crystal & space group & case & functional & remark & result \\
\hline
FO$_{4}$Tm$_{3}$ & R$\bar{3}$m & temperature: 300 & DFT-r2SCAN & - & mean lattice thermal conductivity with one isotope of each element at 300 K by the Boltzmann equation in r2SCAN 3.29 W/(m K); share of the heat-carrying phonons' scattering that is by four-phonon collisions at 300 K by the Boltzmann equation in r2SCAN 15.0 %; free path beyond which half of the heat is carried at 300 K by the Boltzmann equation in r2SCAN 7.2 nm \\
BSe & R$\bar{3}$m & temperature: 300 & r2SCAN+rVV10 & - & mean lattice thermal conductivity with one isotope of each element at 300 K by the Boltzmann equation in r2SCAN 160.01 W/(m K); share of the heat-carrying phonons' scattering that is by four-phonon collisions at 300 K by the Boltzmann equation in r2SCAN 3.1 %; free path beyond which half of the heat is carried at 300 K by the Boltzmann equation in r2SCAN 159.3 nm \\
C$_{10}$Cs$_{6}$K$_{4}$Pd$_{3}$Pt$_{2}$ & Cm & temperature: 300 & DFT-r2SCAN & - & mean lattice thermal conductivity with one isotope of each element at 300 K by the Boltzmann equation in r2SCAN 1.95 W/(m K); share of the heat-carrying phonons' scattering that is by four-phonon collisions at 300 K by the Boltzmann equation in r2SCAN 21.7 %; free path beyond which half of the heat is carried at 300 K by the Boltzmann equation in r2SCAN 8.6 nm \\
Pt8AsS15 & P2/m & temperature: 300 & DFT-r2SCAN & - & mean lattice thermal conductivity with one isotope of each element at 300 K by the Boltzmann equation in r2SCAN 48.49 W/(m K); share of the heat-carrying phonons' scattering that is by four-phonon collisions at 300 K by the Boltzmann equation in r2SCAN 7.2 %; free path beyond which half of the heat is carried at 300 K by the Boltzmann equation in r2SCAN 206.2 nm \\
BaBi$_{4}$O$_{15}$Sn$_{2}$Ti$_{2}$ & Cmc2$_{1}$ & temperature: 300 & DFT-r2SCAN & - & mean lattice thermal conductivity with one isotope of each element at 300 K by the Boltzmann equation in r2SCAN 1.36 W/(m K); share of the heat-carrying phonons' scattering that is by four-phonon collisions at 300 K by the Boltzmann equation in r2SCAN 14.0 %; free path beyond which half of the heat is carried at 300 K by the Boltzmann equation in r2SCAN 5.1 nm \\
AlWSi2ON4F & R3m & temperature: 300 & r2SCAN+rVV10 & - & mean lattice thermal conductivity with one isotope of each element at 300 K by the Boltzmann equation in r2SCAN 42.09 W/(m K); share of the heat-carrying phonons' scattering that is by four-phonon collisions at 300 K by the Boltzmann equation in r2SCAN 11.0 %; free path beyond which half of the heat is carried at 300 K by the Boltzmann equation in r2SCAN 82.7 nm \\
Be$_{5}$SSe$_{4}$ & R3m & temperature: 300 & r2SCAN+rVV10 & - & mean lattice thermal conductivity with one isotope of each element at 300 K by the Boltzmann equation in r2SCAN 110.53 W/(m K); share of the heat-carrying phonons' scattering that is by four-phonon collisions at 300 K by the Boltzmann equation in r2SCAN 6.6 %; free path beyond which half of the heat is carried at 300 K by the Boltzmann equation in r2SCAN 129.0 nm; rise in the lattice thermal conductivity in r2SCAN with dispersion forces at 300 K with one isotope of each element 80.6 % \\
GdO$_{19}$Ta$_{7}$ & P$\bar{6}$c2 & - & DFT-r2SCAN & without scattering by spins & mean lattice thermal conductivity with one isotope of each element at 300 K by the Boltzmann equation in r2SCAN 2.53 W/(m K) \\
CdCl$_{4}$O$_{2}$Tm$_{2}$ & P$\bar{3}$m1 & temperature: 300 & r2SCAN+D4 & - & mean lattice thermal conductivity with one isotope of each element at 300 K by the Boltzmann equation in r2SCAN 7.18 W/(m K); share of the heat-carrying phonons' scattering that is by four-phonon collisions at 300 K by the Boltzmann equation in r2SCAN 8.0 %; free path beyond which half of the heat is carried at 300 K by the Boltzmann equation in r2SCAN 31.6 nm \\
AsGeSi$_{2}$ & P$\bar{3}$m1 & temperature: 300 & r2SCAN+D4 & - & mean lattice thermal conductivity with one isotope of each element at 300 K by the Boltzmann equation in r2SCAN 45.45 W/(m K); share of the heat-carrying phonons' scattering that is by four-phonon collisions at 300 K by the Boltzmann equation in r2SCAN 7.0 %; free path beyond which half of the heat is carried at 300 K by the Boltzmann equation in r2SCAN 252.3 nm \\
O$_{8}$Pt$_{3}$Zn$_{2}$ & C2/m & temperature: 300 & DFT-r2SCAN & - & mean lattice thermal conductivity with one isotope of each element at 300 K by the Boltzmann equation in r2SCAN 32.71 W/(m K); share of the heat-carrying phonons' scattering that is by four-phonon collisions at 300 K by the Boltzmann equation in r2SCAN 6.2 %; free path beyond which half of the heat is carried at 300 K by the Boltzmann equation in r2SCAN 202.4 nm \\
B$_{2}$S$_{4}$W & R$\bar{3}$m & temperature: 300 & r2SCAN+rVV10 & - & mean lattice thermal conductivity with one isotope of each element at 300 K by the Boltzmann equation in r2SCAN 178.26 W/(m K); share of the heat-carrying phonons' scattering that is by four-phonon collisions at 300 K by the Boltzmann equation in r2SCAN 5.0 %; free path beyond which half of the heat is carried at 300 K by the Boltzmann equation in r2SCAN 312.4 nm \\
BS & P6$_{3}$/mmc & temperature: 300 & r2SCAN+rVV10 & - & mean lattice thermal conductivity with one isotope of each element at 300 K by the Boltzmann equation in r2SCAN 180.79 W/(m K); share of the heat-carrying phonons' scattering that is by four-phonon collisions at 300 K by the Boltzmann equation in r2SCAN 1.6 %; free path beyond which half of the heat is carried at 300 K by the Boltzmann equation in r2SCAN 268.9 nm \\
Ga$_{2}$PtTe$_{7}$V$_{2}$ & R3m & temperature: 300 & r2SCAN+D4 & without scattering by spins & mean lattice thermal conductivity with one isotope of each element at 300 K by the Boltzmann equation in r2SCAN 10.27 W/(m K) \\